When a C atom (bonded to N and 3 C; one of 2 alike) of intact adsorbed SiH2(NHtBu)2 on Ru(0001) with 1 ML of H in fcc sites (at a coverage of 0.63/nm²) is calculated with r2SCAN on r2SCAN+rVV10 geometries (remark: at best metastable, as a reacted form is lower), the Bader charge of C (ground state) is 0.41 e and the range of the initial-state C 1s shifts over the like atoms (highest less lowest) is 0.07 eV.
We ran HSE06 on r2SCAN geometries on an O atom (bonded to 2 In and 3 Zn; to 2 In and 2 Zn without the defect; 3.62 Å from the defect) at an O vacancy with one H 4.1 Å away (charge -1; as H on metal; the missing O was bonded to 2 In and 2 Zn; the metals nearest to the vacant site are Zn at 1.6 Å, In at 1.8 Å, In at 2.5 Å, In at 3.1 Å and Zn at 3.3 Å) in amorphous In-Zn oxide (In:Zn = 1:1) (remark: such values missed their lab check; a learned potential made the glass; metals trap two of the electrons, and in HSE06 such forms are almost never as stable as charge +1) and found that its quadrupole coupling C_Q of ¹⁷O is 0.81 MHz.